First-principles data

r2SCAN meta-GGA gives the (11-20) surface of Mg2ZnO3 (space group P-3m1) (7.5 Å film) a specific surface energy of 2.21 J m⁻². GGA-PBE gives Bi-site Sn (Sn_Bi) in CdGeBi2 (space group P-4m2) (25% Sn) an electronic density of states near the Fermi level (within about 0.4 eV) of 0.469 states/eV per atom. r2SCAN+D3(BJ) predicts that chalcopyrite-type ZnGeP2(110) surface (3.9 Å film) (remark: doubtful: it includes the strain energy of another functional's geometry) has a specific surface energy of 0.84 J m⁻². GGA-PBE gives a (11-20)-cut slab of GaSb (about 8 Å thick) an IP of 4.77 eV. rigid-ion Morse (force field) predicts that BaSr2Ti3O9 (space group P-3m1) has a θD^el of 593.7 K. DFT-LDA predicts that ZrN (space group P63/mmc) (remark: doubtful: it includes the strain energy of another functional's geometry) has an E_form of -2.20 eV atom⁻¹. In experiments on ZrN (Fm-3m), the formation enthalpy is -87 kcal/mol (298 K). GGA-PBEsol gives AuIn2(110) surface (space group Fm-3m) (9.2 Å film) a ⟨dNN⟩ of 2.822 angstrom, a film thickness t from the outermost nuclear positions of 7.261 angstrom and a shortest nearest-neighbor distance of 2.785 angstrom. GGA-PBE gives CuGaS2 (space group P3m1) a calculated band-gap energy of 0.00 eV. In the lab, CuGaS2 (chalcopyrite, I-42d) shows a band gap of 2.38 eV (298 K). GGA-PBEsol predicts that Cs2BrCl(11-20) surface (space group R-3m) (5.0 Å film) has a calculated band-gap energy of 4.27 eV. PBE+D3(BJ) predicts that Mo-site Sb (Sb_Mo) in WMoSe4 (space group P-1) (1 in 4) has a cell parameter a of 3.361 angstrom, a cell length b of 5.840 angstrom, a lattice parameter c of 13.03 angstrom, a mean distance between the dopant and its 6 nearest neighbours of 2.676 angstrom and a volumetric strain based on volume per atom of 4.193 %. r2SCAN meta-GGA predicts that wurtzite AlSb(11-20) surface (10.9 Å film) has an electron affinity χ of 3.85 eV. In the lab, AlSb (zincblende, F-43m) shows an electron affinity of 3.65 eV. GGA-PBEsol gives the (111) surface of awaruite (Ni3Fe) (6.0 Å film) an electronic density of states near the Fermi level (within about 0.2 eV) of 1.000 states/eV per atom and a largest on-site spin moment of 2.911 μ_B.